Simulation summary

Within ωB97M-V//ωB97X-D3(BJ), gaseous MoCpMe(CO) (name: carbonyl(cyclopentadienyl)(methyl)molybdenum) (remark: a ground state's spin is unsure) is found to have an electronic energy difference (singlet minus triplet) of 0.11 eV and a change in electronic energy from triplet to quintet of 0.30 eV.

Within r²SCAN+rVV10, charge-compensated Ni-doped tetragonal Hf0.5Zr0.5O2 (P42/nmc) with Ni on 9.38% of cation sites and vacancies on 4.69% of O sites (fully relaxed Zr15Hf14Ni3O61 supercell, one special quasi-random structure) (remark: not checked against measurements; the tetragonal cell is distorted, and is tetragonal only on average) is found to have a calculated bandgap energy (counting any defect levels) of 2.76 eV.

Within RPBE//r²SCAN+rVV10, the reaction HF(g) → HF(surface, split or whole) on α-SiO2(0001) (quartz, bare siloxane termination + 4.9 adsorbed HF per nm²) (surface unit cell of 1.44 nm²) (remark: not checked against measurements; a rebuilt layer, which a real surface needn't reach) is found to have a coverage-averaged reaction energy, 0 → this coverage of -1.13 eV and a ΔE_r averaged over the coverage interval starting at 3.5 nm⁻² and ending at this coverage of -1.22 eV.

monoclinic MoAl4 (Cm) (geometry optimized at the r²SCAN level, axis convention c < a < b) was studied in LAK, where its v_F (Fermi-surface average) equals 3.16 ×10⁵ m/s.

Ni(CH3N(CH3)CH2CHN(CH3)CH3)Cl2* dissociation to NiCl2* and CH3N(CH3)CH2CHN(CH3)CH3* on Si-terminated NiSi2(111) was studied in harmonic transition-state theory on rev-vdW-DF2 (remark: this method missed its lab check on barriers; the path may rise further; only an estimate, as no saddle converged), where its log10 of the forward rate coefficient in s⁻¹ at 200 °C equals 12.1, its log10 of the forward rate coefficient in s⁻¹ at 300 °C equals 12.2, its log10 of the forward rate coefficient in s⁻¹ at 400 °C equals 12.2 and its log10 of the reverse rate constant in s⁻¹ at 300 °C, per site at unit coverages equals -2.6.

Within CCSD(T)//ωB97X-D3(BJ), the dissociation of gaseous Co(CO)2 into Co(CO) and CO (remark: not checked against measurements) is found to have a 0 K bond dissociation energy of 1.94 eV.

aqueous-phase scission of the germanium–tin bond in GeH2(OH)-SnH3 (a molecular model for GeSn) by HF (plus 3 explicit H2O, etchant conc. 1 M, proceeding associatively) was studied in ωB97M-V/SMD//B3LYP-D4 (remark: this method missed its lab check; the change with temperature is unreliable), where its Gibbs free energy barrier at 80 °C (largest rise from the reactants or any preceding minimum) equals 123.6 kJ/mol and its common logarithm of the transition-state theory (TST) rate per bond per second in 1 molar etchant at 80 °C equals -5.4.

Within transition-state theory on optB88-vdW//r²SCAN+rVV10, MoF6 adsorbed on a full inhibitor layer of trimethoxy(propyl)silane (bound by Si(nPr)(OMe)3 → SiC5H13O2* + CH2O* + ½ H2; 2.0 per nm²), less one molecule per cell, on bare W(110) (1.48 nm² cell, gas at 10 Pa) (remark: not checked against measurements; the reference layer relaxed to a lower form; with estimated vibrations) is found to have a log10 θ_mol,eq (fractional, non-reactive) at 400 °C of 0.0.

Within transition-state theory on ωB97M-V//r²SCAN+rVV10, the reaction O-H* + HfCp2Me2 → O-Hf(C5H5)2Me* + CH4 (HfCp2Me2 = bis(cyclopentadienyl)dimethylhafnium) at a full inhibitor layer of aniline (bound by aniline + OH* → C6H6N* + H2O; 4.2 per nm²), less one molecule per cell, on OH-terminated amorphous HfO2 (6.7 OH nm⁻²) (1.19 nm² surface unit cell, gas-phase pressure of 10 Pa) (remark: not checked against measurements; one patch of a glass that a learned potential made; with estimated vibrations) is found to have a log10 of the first-order rate constant for reaction of the adsorbed species, in s⁻¹, at 250 °C of -9.0.

Within DD-RSH-CAM, substitutional Mo on the Ta site (MoTa) in orthorhombic Ta3N5 (Cmcm) (8f Wyckoff site, 6 N neighbours, mean distance 2.09 Å) is found to have an emission linewidth at 300 K for hole capture by the 0 charge state of 0.53 eV.

Within LAK on r²SCAN geometries, an O atom (bonded to 1 In, 1 Ga and 2 Zn; 3.70 Å from the defect) at interstitial H (charge +1; as a hydroxyl; nearest metals Zn at 2.5 Å, Ga at 2.5 Å, In at 2.6 Å, In at 3.4 Å and In at 3.4 Å) in glassy InGaZnO4 (remark: such values missed their lab check; a learned potential made the glass) is found to have a C_Q (e²qQ/h) of ¹⁷O of -1.56 MHz.

the reaction of Si(OH)3(OB(OH)2) with H2O2 in water to form B(OH)2(OOH) and Si(OH)4 (1 M undissociated species in pure water, implicit solvent only) was studied in ωB97M-V/SMD//B3LYP-D4 (remark: checked against only a few measurements), where its free energy of reaction ΔG_r (T = 25 °C) equals 6.3 kJ/mol and its electronic reaction energy equals 10.9 kJ/mol.

Within PBE0-D3(BJ), gaseous Mo(PhEt)2 (PhEt: ethylbenzene) is found to have a dipole moment (magnitude) of 0.45 D, an E(HOMO) of -4.02 eV, a calculated energy gap between the HOMO and LUMO of 3.52 eV, a vibrational zero-point energy of 830.8 kJ/mol and a S°(298 K) of 514 J/(mol K).

Within r²SCAN with a full core hole, an O atom (neighbours Zn at 2.05 Å (which has 4 O), In at 2.13 Å (5 O), In at 2.13 Å (5 O), In at 2.14 Å (6 O); 2.67 Å from the defect) at an O vacancy (charge 0; the missing O was bonded to 3 In and 1 Zn; nearest metals Zn at 1.9 Å, In at 2.1 Å, In at 2.2 Å, In at 2.7 Å and Zn at 3.3 Å) in amorphous In-Zn oxide (In:Zn = 1:1) (remark: such values missed their lab check; a learned potential made the glass; the structure isn't a minimum in HSE06; it may ionize in a larger cell) is found to have an O K-edge absorption onset shift relative to the same atom without the defect of -0.68 eV and a ΔE_centroid (O K-edge XAS, relative to the same atom without the defect) of -0.06 eV.

gaseous IrO (name: iridium monoxide) was studied in ωB97M-V without VV10//ωB97X-D3(BJ) (remark: not checked against measurements; a ground state's spin is unsure), where its α_iso (static, electronic) equals 6.28 Å3.

the gas-phase dissociative ionization e⁻ + GeH2(OMe) → GeH(OMe) + H⁺ + 2 e⁻ was studied in B2GP-PLYP-D3(BJ)//ωB97X-D3(BJ) (remark: not checked against measurements), where its thermochemical threshold at 0 K equals 15.29 eV.

F solute at the Σ9(221)[1-10] STGB in bcc Mo (1 solute atom per 0.89 nm²) was studied in DFT-PBEsol (remark: only its sign in r2SCAN was checked against measurements), where its Rice-Wang change in work of separation per solute atom, solute left in its as-cleaved position (negative if embrittling) equals -2.57 eV.

Within TASK on r²SCAN geometries, heavily doped β-Ga2O3 (C2/m) in which W occupies 1.67% of the Ga positions (N_W = 6.3×10²⁰ cm⁻³) (periodic neutral impurity centers of C_1h symmetry, 6 O in the first coordination shell, pristine r2SCAN lattice vectors, non-SOC calculation) (remark: not checked against measurements) is found to have a calculated mean energy of the lowest majority-spin impurity band in the gap (above the valence band edge) of 3.41 eV, a calculated bottom of the lowest majority-spin impurity band in the gap (above the valence band edge) of 3.41 eV, a calculated top of the lowest majority-spin impurity band in the gap (above the valence band edge) of 3.42 eV, an occupied fraction of the lowest majority-spin defect band in the energy gap of 100 %, a share on W of the lowest majority-spin impurity band in the gap of 81 % and a share on W's neighbors of the lowest majority-spin impurity band in the gap of 9 %.

Within B2GP-PLYP-D3(BJ)//ωB97X-D3(BJ), ion-pair production in the gas phase (e + W(CO)2(NO) → CO⁺ + W(CO)(NO)⁻ + e) (remark: not checked against measurements; spin-contaminated) is found to have a thermochemical threshold at 0 K of 14.43 eV.

Within DD-r²SCAN, substitutional Rh (RhGe) in α-Ge (net magnetization 0 μB (q = +1), 1 μB (q = 0)) (remark: such values missed their lab check) is found to have a Franck–Condon shift d_FC in charge state +1, from the geometry of charge state 0 of 0.11 eV, a Huang–Rhys factor in charge state +1, starting from the geometry of charge state 0 of 10, a ħΩ (charge +1, +1/0 configuration coordinate) of 11 meV, a Franck–Condon shift d_FC in charge state 0, from the geometry of charge state +1 of 0.02 eV, a Huang–Rhys factor in charge state 0, starting from the geometry of charge state +1 of 2.1 and a ħΩ (charge 0, +1/0 configuration coordinate) of 11 meV.

Within DFT-r2SCAN, P segregated at the Σ3 (112)[1-10] symmetric tilt grain boundary in fcc Rh (1 solute atom per 0.71 nm²) (remark: only its sign was checked against measurements) is found to have a Rice-Wang change in work of separation per solute atom, solute left in its as-cleaved position (negative if embrittling) of -1.11 eV and a change in work of separation per unit area (solute left in its as-cleaved position) of -0.25 J m⁻².

An In atom (bonded to 6 O; 2.61 Å from the defect) at interstitial H (charge +1; as a hydroxyl; nearest metals Zn at 2.2 Å, Ga at 2.4 Å, Zn at 2.4 Å, In at 2.6 Å and In at 2.8 Å) in amorphous In-Ga-Zn-O (In:Ga:Zn = 2:1:1) was studied in LAK on r²SCAN geometries (remark: such values missed their lab check, which had only other elements; a learned potential made the glass), where its C_Q(¹¹⁵In) equals 95 MHz.

Within r²SCAN+rVV10, a short-circuited CoSi2(001)/Hf0.5Zr0.5O2(001)/CoSi2(001) capacitor with a ferroelectric Pca2_1 film and Si-terminated electrodes (4 cation planes thick, ordered alloy, fluorite-type CoSi2 strained to fit the film, abrupt single-domain model, polarization counted from cubic fluorite, at the interface that the polarization points toward) (remark: not checked against measurements; the electrode is strained by up to 5.1%) is found to have a N_contacts/A for Zr(film)–Si(electrode) of 15.1 per nm², a minimum d(Zr–Si) across the interface (film Zr, electrode Si) of 2.83 Å and an interatomic distance averaged over Zr(film)···Si(electrode) contacts of 2.93 Å.

A free-standing 3.02 nm thick (0001) film of Os (P63/mmc) (14 atomic layers, 300 K, current along [11-20]) was studied in PBEsol on rescaled r²SCAN geometries (remark: not checked against measurements), where its width-normalized ballistic conductance at ΔE_F = -0.2 eV equals 49.3 G₀/nm, its width-normalized ballistic conductance at ΔE_F = -0.1 eV equals 47.8 G₀/nm, its width-normalized ballistic conductance at ΔE_F = +0.1 eV equals 49.1 G₀/nm and its width-normalized ballistic conductance at ΔE_F = +0.2 eV equals 50.5 G₀/nm.

Within PBEsol at r²SCAN's lattice, a Hf–B defect pair (HfSi–BSi) in β-Si3N4 (P6_3/m) (defect charge 0, near-Cs geometry, strictly C1) is found to have a mean separation of the defect's boron atom from 3 neighbouring nitrogen atoms of 1.563 Å.

Within r²SCAN+rVV10, a full inhibitor layer of CF3COOH (bound by CF3COOH + OH* → C2O2F3* + H2O) on amorphous Al2O3 with 7.2 OH per nm² (1.11 nm² cell, 3.6 molecules per nm²) (remark: this method missed its lab check on layers' densities and losses; one patch of a glass that a learned potential made; the slab has a lower form) is found to have a total reaction energy of the layer divided by its number of molecules of -0.65 eV and a reaction energy for re-adsorption of the most weakly bound molecule of -0.28 eV.

Gd-substituted polar orthorhombic ZrO2 with Gd on 12.5% of cation sites and 3.12% of the O sites vacant to compensate it (σ = 0, Zr28Gd4O62 SQS (one configuration), monodomain, direction 1 = longest axis, direction 3 = +P defined from the fluorite structure) was studied in DFT-HSE06 (remark: not checked against measurements; a more distorted form of the stress-free polar phase is lower), where its d33 equals -1.1 pm/V, its d31 equals -1.1 pm/V, its d32 equals -2.1 pm/V, its d15 equals -0.8 pm/V, its d24 equals 10.2 pm/V and its d33,f (clamped film, along c) equals -2.09 pm/V.

wurtzite-structure ZnO with 25% of its cation sites occupied by Cd ((0001) film, -2% epitaxial strain, one Zn36Cd12O48 SQS supercell) was studied in r²SCAN+rVV10 (remark: not checked against measurements), where its c-axis longitudinal speed of sound under open-circuit conditions equals 6.22 km s⁻¹.

Ru in an interstitial position (Ru_i) in wurtzite GaN (spin state with total moment 1 μB for defect charge +1 and 0 μB for defect charge 0, metastable form of the defect at charge +1) was studied in DFT-HSE06 (remark: one charge is never the lowest (negative U); the spin is unsure), where its transition level ε(+1/0) measured from the VBM equals 2.34 eV and its donor ionization energy (+1/0) equals 0.87 eV.

Diethylzinc adsorbed on clean TiN (100) facet (1.16 nm² surface unit cell) was studied in rev-vdW-DF2//r²SCAN+rVV10 (remark: not checked against measurements), where its E_ads of the molecule (negative = bound) equals -0.91 eV.

Within RPBE + transition-state theory with r²SCAN vibrations, the rhodium adatom on the mixed aluminum–rhodium termination of CsCl-type RhAl(211) (bulk-truncated surface) (remark: the same calculation in r2SCAN missed its lab check on pure metals' adatoms; this ideal face wouldn't be stable in equilibrium) is found to have a log10[D_d (cm²/s)] along [01-1] at T = 300 °C of -18.5, a log10 of the surface mass-transport diffusivity δD (cm³/s) at 100 °C along [01-1], stoichiometric crystal of -48.5, a log10 of the surface mass-transport diffusivity δD (cm³/s) at 300 °C along [01-1], stoichiometric crystal of -34.4 and a log10 of the surface mass-transport diffusivity δD (cm³/s) at 400 °C along [01-1], stoichiometric crystal of -30.5.

The (111) surface of CuAl (C2/m) (outer planes as cut: Cu/Al/Al/Cu2 at depths of 0.0/0.7/0.8/1.1 Å, axes: 12.1 × 4.1 × 6.9 Å) was studied in r²SCAN+rVV10//rev-vdW-DF2 (remark: not checked against measurements), where its E_surf equals 1.86 J m⁻².